[r2SCAN] rhombohedral ScO2H (R-3m, #166): crystallographic density Dx = 3.24 g cm⁻³, E_coh = 5.76 eV/atom [measured: ScO2H (orthorhombic, Cmcm): density 3020 kg/m³]
[r²SCAN+rVV10] trigonal TlIn5P6(21-30) surface (P31m, #157): surface energy per unit area = 0.74 J/m²
[r²SCAN+rVV10] monoclinic KSe3 (C2, #5): E_form = -0.54 eV/atom
[Boltzmann transport with scattering in proportion to the density of states (r²SCAN's bands fitted to HSE06's, with spin-orbit coupling)] orthorhombic Sr3Bi2O (Pbam, #55), temperature: 300, bands: hse06: undoped Seebeck coefficient at 300 K (scattering rate proportional to the DOS) = 136 uV/K
[r2SCAN] monoclinic AgGeSbS3 (P21/c, #14): magnetization M = 0.00 μB/atom
[Boltzmann equation in r²SCAN+U] monoclinic NaFePdO4 (P2/m, #10), temperature: 300: average frequency-normalised phonon broadening at 300 K at the r2SCAN+U level = 2.1 %, relative contribution of phonon coherences to the lattice thermal conductivity at 300 K (BTE, r2SCAN+U) = 2.18 %
[r2SCAN] monoclinic Cs2Cr3Te4 (C2/c, #15): modulus of rigidity (G) = 7 GPa, Young's modulus of elasticity = 18 GPa
[r²SCAN+rVV10] NaDyS2 (R-3m): modulus of rigidity (G) = 36 GPa, Young's modulus of elasticity = 87 GPa